Calculated properties

Within PBEsol on HSE06 geometries, Zr on Al's site next to interstitial H in wurtzite AlN (P63mc) (charge -1, spin 1/2, about Cs symmetry, nucleus: Zr with 1 H at 1.85 Å and 5 N at 2.09 to 2.81 Å, part of the defect and with the most spin) (remark: hardly checked against measurements for such a metal; much of the isotropic part may be the PAW potential's error; the isotropic part is numerically unsure by about 3 MHz; the orbital term is left out, and may be large; the isotropic part lacks core polarization) is found to have an isotropic hyperfine parameter a for zirconium-91 of 40.2 MHz.

Within GGA-PBEsol, polar orthorhombic (Pca21) ZrO2 with Ba on 6.25% of the cation sites and compensating vacancies on 3.12% of the O sites ((111) film at +2% biaxial strain, one quasi-random Zr30Ba2O62 cell, lowest unconstrained path found for polarization reversal in 32 formula units) (remark: not checked against measurements; the polar phase is strongly distorted) is found to have an activation barrier for ferroelectric switching of 42.8 meV per formula unit.

Within optB88-vdW//rev-vdW-DF2, the reaction CH2CCHCCH* → CHCCHCCH* + H* on Ir(100) (remark: the same calculation in rev-vdW-DF2 missed its lab check) is found to have a forward barrier E<sub>a</sub>,fwd, referenced to the adsorbed reactant of 0.73 eV and a transition-state energy relative to the gas-phase reactant of -4.78 eV.

Within HSE06 hybrid DFT, one H atom captured in an O vacancy in a-InGaMgO_x (In:Ga:Mg = 1:1:1) (site-averaged, E<sub>F</sub> at the CBM, relative to ½O<sub>2</sub> and ½H<sub>2</sub>) (remark: a learned potential made the glass; not checked against measurements) is found to have a defect formation energy, q = +1 of 3.62 eV.

A silicon substitutional on hafnium paired with a strontium substitutional on hafnium in monoclinic hafnium oxide (P2<sub>1</sub>/c) (charge -1, spin 1/2, about C1 symmetry, nucleus: Hf with 7 O at 2.05 to 2.23 Å, 2.16 Å from the atom with the most spin) was studied in r²SCAN on HSE06 geometries (remark: this charge is never the stable one), where its local spin population from Voronoi analysis equals -0.005 electrons.

A C atom (bonded to 2 H, N and C; one of 4 alike) of intact adsorbed Zr(NEtMe)4 on dehydrated a-SiO<sub>2</sub> (strained, exposed Si sites, 1.4 free OH nm⁻²) (coverage = 0.69/nm2) was studied in PBEsol ΔSCF on r²SCAN+rVV10 geometries (remark: not checked against measurements; one small patch, and a learned potential made the glass; the surface is metastable, as it has a lower form; at best metastable, as a reacted form is lower), where its core-level C 1s binding-energy shift relative to C bonded to 2 H, N and C in gaseous Zr(NEtMe)4 equals 0.39 eV.

Within HISS, zinc substituting for aluminum near the interface of amorphous Al<sub>2</sub>O<sub>3</sub> on amorphous In<sub>3</sub>GaZn<sub>2</sub>O<sub>8</sub> (0.3 Å into the amorphous In3GaZn2O8 from interface 1, at a site bonded to 5 O, Fermi level at the VBM of amorphous In3GaZn2O8, against hcp Zn and fcc Al) (remark: one site in one model; a hybrid's energy for a metal is a doubtful reference; not checked against measurements) is found to have a formation energy (q = 0) of 5.87 eV and a formation energy (q = -1) of 7.43 eV.

Li/Ta co-doped zinc-blende GaN (16.7% Li and 16.7% Ta, as fractions of cation sites) (zero stress, one Ga<sub>32</sub>Li<sub>8</sub>Ta<sub>8</sub>N<sub>48</sub> special quasirandom structure (SQS)) was studied in r²SCAN+rVV10 (remark: not checked against measurements), where its relative energy (wurtzite phase = 0) equals -24.4 meV per formula unit.

a ferroelectric Pca2_1 Hf<sub>0.5</sub>Zr<sub>0.5</sub>O<sub>2</sub>(001) film sandwiched between Ti-terminated TiN(111) electrodes under short-circuit conditions (t = 8 cation planes, cation-ordered alloy, rock-salt TiN strained to lattice-match the film, sharp single-domain model, P measured from the cubic fluorite phase, 1/2 O vacancies per outermost cation at the top interface, P directed away from the top interface) was studied in r²SCAN+rVV10 (remark: the same calculation in HSE06 missed its lab check; the film became distorted at an interface), where its electron barrier height for polarization directed toward the interface equals 0.42 eV.

Within RPBE//rev-vdW-DF2, SiH2I2 adsorbed on Si-terminated TaSi2(10-12) precovered with 9.2 Cl per nm² (1.53 nm² cell) (remark: the same calculation in rev-vdW-DF2 missed its lab check on clean surfaces; the surface itself rearranges; the layer rearranges into a lower form than its reference; it may split as it lands; may include a further rebuilding of the surface; the layer is metastable) is found to have an E<sub>ads</sub> (negative if bound) of 0.18 eV.

Within PBEsol ΔSCF on r²SCAN+rVV10 geometries, a Ti atom (in Cl2Ti; bonded to 2 Cl, and to 4 Co of the surface) of the adsorbed product of the step TiCl3* → TiCl2* + Cl* (earlier: TiCl4 dissociates at its bond to Cl) on bare (0001)-oriented cobalt surface (coverage = 1.19/nm2) (remark: not checked against measurements; the product may have lower forms; about the mean of a spin-split line; less sure for a transition metal in a compound) is found to have a shift in Ti 2p3/2 core ionisation energy (binding energy plus adsorbate-free surface work function) relative to titanium attached to 4 Cl in TiCl<sub>4</sub> gas of -5.20 eV.

the elementary step Si<sub>2</sub>H<sub>6</sub>_ad → 2 SiH<sub>3</sub>_ad on Ru(10-15) with an O precoverage of 8.9 × 10¹⁴ atoms/cm² (slab cell with a surface area of 1.35 nm²) was studied in optB88-vdW//rev-vdW-DF2 (remark: the same calculation in rev-vdW-DF2 missed its lab check on clean surfaces' barriers; the layer rearranges into a higher form than its reference, and a lower one may exist; the search may have missed a lower arrangement of the layer), where its E<sub>TS</sub> − E(separately adsorbed products) equals 2.85 eV and its transition-state energy relative to the gas-phase reactant equals -0.54 eV.

Within binary-encounter-Bethe (BEB) theory on G0W0 levels//ωB97X-D3(BJ), gaseous SiF3(NMe2) (name: (dimethylamino)trifluorosilane) (remark: not checked against measurements) is found to have an electron energy at the ionization cross section maximum of 92 eV.

Within LC-ωPBE-D3(BJ)/SMD//B3LYP-D4, HF-induced splitting of Si(OH)<sub>3</sub>-OSi(OH)<sub>3</sub> (SiO<sub>2</sub> model cluster) at its Si–O bond under aqueous conditions (extra explicit waters: 3, etchant: 1 M, mechanism: associative) (remark: this method missed its lab check) is found to have a reactant-complex free energy at 25 °C, referenced to the free reactants of 12.5 kJ/mol.

Within HSE06 hybrid DFT, a copper substitutional on zirconium in HZO (HfZrO<sub>4</sub>) (Cmmm) (remark: less sure for a partly filled d or f shell; the host's gap may be too narrow; this method missed its lab check) is found to have an ε(+2/0) − E<sub>v</sub> of 0.66 eV, an E<sub>c</sub> − ε(+2/0) of 4.70 eV, an ε(0/-1) − E<sub>v</sub> of 0.66 eV, an E<sub>c</sub> − ε(0/-1) of 4.70 eV, an ε(-1/-2) − E<sub>v</sub> of 1.43 eV and an E<sub>c</sub> − ε(-1/-2) of 3.92 eV.

The reaction S-S + HBr → S-Br + H-S of one molecule with one S-S bond in amorphous GeS2 (at one 2.06 Å bond picked as typical, with the attacked S bonded to 2 S, and the leaving S to 1 S and 1 Ge at an angle of 96° to the bond, at the transition state) was studied in r²SCAN+rVV10 (remark: a learned potential made the glass), where its net atomic charge on the attacked S (Bader) equals 0.10 e, its Bader charge on the leaving S atom equals -0.18 e, its net atomic charge of the molecule's Br from Bader analysis equals -0.37 e and its AIM charge on the hydrogen atom being transferred equals 0.05 e.

Within PBEsol (partly with r²SCAN force constants) + T-matrix and Boltzmann transport, Cr on Ge's site in zinc-blende GeSi (F-43m) (ordered model, charge -1, 3 unpaired electrons, no free-carrier scattering, 1e20 defects/cm³, 300 K, relaxation-time approximation) (remark: the same calculation in r2SCAN missed its lab check on dopants that give free carriers; leaves out scattering by the defect's spin or reorientation; rough, as its electronic state depends on the k-points; the real, disordered material conducts heat much less well) is found to have a frequency at which the cumulative κ<sub>L</sub> reaches 50% of its total of 3.0 THz and a phonon mean-free-path threshold below which 50% of heat conduction occurs of 69 nm.

Within HSE06 hybrid DFT, F on O's site in cubic Y2O3 (Ia-3) (net spin 1 μB at charge 0 and 0 μB at charge -1, in a metastable form at charge -1) (remark: the host itself traps this carrier about as well) is found to have an ε(0/-1) − E<sub>v</sub> of 5.52 eV and an E<sub>c</sub> − ε(0/-1) of 0.14 eV.

Within CCSD(T)//ωB97X-D3(BJ), NbF<sub>4</sub>⁻ formation through loss of neutral NCO in DEA to gaseous NbF<sub>4</sub>(NCO) (remark: not checked against measurements) is found to have a thermodynamic threshold energy at 0 K of 2.15 eV.

HF-induced splitting of Si(OH)F<sub>2</sub>-OSiH<sub>3</sub> (SiO<sub>2</sub> model cluster) at its Si–O bond under aqueous conditions (1 explicit waters beyond the reactants, c(etchant) = 1 mol/L, associative) was studied in LC-ωPBE-D3(BJ)/SMD//B3LYP-D4 (remark: this method missed its lab check; a structure keeps a stray imaginary mode), where its G<sub>rel</sub> of the 4th TS (Si–O bond-breaking step, 25 °C, separated reactants as reference) equals 36.0 kJ/mol.

interstitial H in loosely packed, low-density amorphous InGaZnO<sub>4</sub> (4.75 g/cm³) (model 5 (168 atoms/cell)) was studied in HSE06 (relaxed in HSE06) + transition-state theory with r²SCAN prefactors (remark: a learned potential made the glass; the activation energy is too high, to judge by measurements), where its log D (base 10, D in cm²/s) for the +1 charge state at 100 °C equals -20.8, its log D (base 10, D in cm²/s) for the +1 charge state at 200 °C equals -16.6, its log D (base 10, D in cm²/s) for the +1 charge state at 300 °C equals -13.9 and its log D (base 10, D in cm²/s) for the +1 charge state at 400 °C equals -12.0.

Co substituting for Si at the (101) twin boundary in MnP-type NiSi (0.99 solute atoms per nm²) was studied in r²SCAN + Landauer transport (remark: this method missed its lab check on pure metals' clean boundaries; a lower structure may exist; what a magnetic solute adds depends strongly on the functional; may not be converged), where its solute contribution to the specific grain boundary resistance equals 0.66 fΩ m², its area-normalized resistance equals 2.34 fΩ m², its mean electron reflectivity equals 59.3 % and its conductance per area from the Landauer formula equals 0.2537 ×10¹⁵ S/m².

polar orthorhombic (Pca21) HfO2 with Ti on 12.5% of the cation sites ((001) film at +2% biaxial strain, one quasi-random Hf28Ti4O64 cell, uniform polarization reversal with oxygen crossing the cation planes, through Pbcm) was studied in r²SCAN+rVV10, where its mean anion–cation relative displacement equals 0.796 Å and its average dynamical charge per anion along the switching path equals -2.09 e.

extra H atom at an interstitial site near the amorphous HfO<sub>2</sub>/amorphous SiO<sub>2</sub> interface (amorphous HfO<sub>2</sub> layer, 0.1 Å away from interface 1, bonded to 1 oxygen when the charge is +1 and to 1 silicon when it is -1) was studied in r2SCAN meta-GGA (remark: one site in one model; a metastable level in HSE06; includes a wider rearrangement of the stack; the H stays a proton, with its electrons on the stack's own atoms; not converged with the cell's size; the same calculation in HSE06 missed its lab check), where its (0/-1) charge transition level above the a-HfO<sub>2</sub> VBM equals 1.23 eV.

Within DD-PBE0 on HSE06 geometries, a substitutional magnesium impurity paired with a substitutional sulfur impurity in cubic carbon (C) (Fd-3m) (charge +1, spin 1/2, about C3v symmetry, nucleus: C with 4 C at 1.50 to 1.55 Å, 2.4 Å from the atom with the most spin, mean of 3 alike) is found to have an isotropic ¹³C hyperfine coupling constant of 5.40 MHz, a dipolar ¹³C hyperfine coupling constant T (A∥ = a<sub>iso</sub> + 2T) of 1.56 MHz and a local spin population from Voronoi analysis of 0.010 electrons.

The reaction Si-OH + H2S → Si-SH + H2O of one molecule with one Si-OH bond in SiO<sub>2</sub> (amorphous, Si:OH = 6:1, model formula Si<sub>36</sub>O<sub>75</sub>H<sub>6</sub>) (lowest obtained in a survey of bonds of the same type) was studied in PBE0-D3(BJ) on r²SCAN+rVV10 geometries (remark: the same calculation in r2SCAN+rVV10 missed its lab check on reaction energies; the glass is a bond-switching model), where its ΔE<sub>rxn</sub> (vs. free molecule + empty glass, by-product removed to the gas phase, negative = favourable) equals 0.40 eV.

the aqueous conversion of [Y(C2H4O7P2)(H2O)4]⁻ (capped trigonal prismatic, singlet, ligand bound by 3 phosphoryl O, protonated at alcohol O) to [Y(C2H5O7P2)(OH)(H2O)4]⁻ (dodecahedral, singlet, ligand bound by 3 phosphoryl O, protonated at alcohol O and phosphoryl O) (balanced by liquid water; ligand, in any protonation state: 1-hydroxyethane-1,1-diphosphonate) was studied in ωB97M-V/SMD//B3LYP-D4 with no outer waters (remark: not checked against measurements), where its standard Gibbs free energy change at 25 °C equals 22.4 kJ/mol.

Within DD-PBE0 on HSE06 geometries, Mo on In's site next to interstitial O in bixbyite In2O3 (Ia-3) (charge 0, spin 1/2, on the In site with 6 O at a mean 2.19 Å, about C1 symmetry, nucleus: In with 6 O at 2.12 to 2.22 Å, 3.66 Å from the atom with the most spin) (remark: rough, as it's sensitive to the k-mesh; the isotropic part lacks core polarization) is found to have a Fermi contact hyperfine parameter a of ¹¹⁵In of 40.3 MHz and an anisotropic ¹¹⁵In hyperfine interaction constant b (A∥ = a + 2b) of 2.13 MHz.

the reaction [WO<sub>2</sub>(C<sub>2</sub>H<sub>3</sub>O<sub>2</sub>)(OH)<sub>2</sub>(H<sub>2</sub>O)]⁻ + C<sub>2</sub>H<sub>4</sub>O<sub>2</sub> ⇌ [WO<sub>2</sub>(C<sub>2</sub>H<sub>3</sub>O<sub>2</sub>)<sub>2</sub>(OH)(H<sub>2</sub>O)]⁻ + H<sub>2</sub>O in aqueous solution (ligand, in any protonation state: acetate) was studied in r²SCAN-D4/SMD//B3LYP-D4 with 12 explicit outer waters (remark: not checked against measurements, and ωB97M-V/SMD's mean absolute error on binding constants is 2.5 log units), where its log_10 K (25 °C) equals -0.1.

The reaction SiH2(g) + Cl* → SiH2Cl* (insertion in a surface bond) at a surface Sn atom next to Ge on Cl-passivated Ge(001)-(2×1) (in-plane supercell area 2.56 nm²) was studied in rev-vdW-DF2//r²SCAN+rVV10 (remark: not checked against measurements; a structure isn't fully relaxed), where its adsorption energy before reaction, E(adsorbed) − E(separated) equals -1.83 eV and its reaction energy ΔE, separated reactants → product equals -3.02 eV.

The band of the antisymmetric Si-N stretch of NH bonded to two Si (one mode per cell) at the reacting site after the step Mo(CO)6 → Mo(CO)5* + CO on β-Si<sub>3</sub>N<sub>4</sub>(0001) (NH<sub>2</sub>: 6.0 nm⁻², NH: 6.0 nm⁻²) (1.5 nm² per periodic cell) was studied in GGA-PBEsol (remark: such values missed their lab check in r2SCAN+rVV10; the product may have lower forms; less sure, as it couples to atoms that were held), where its harmonic wavenumber equals 917 cm^-1.

Within PBEsol + non-self-consistent spin-orbit coupling on rescaled r²SCAN geometries, an isolated [2-1-10] nanowire with a diameter of 0.76 nm, made of trigonal Pt<sub>2</sub>Al<sub>3</sub> (P-3m1) (Al<sub>7</sub>Pt<sub>5</sub> per period, 12 atoms in total) is found to have a density of states at the Fermi level of 0.434 states/(eV atom).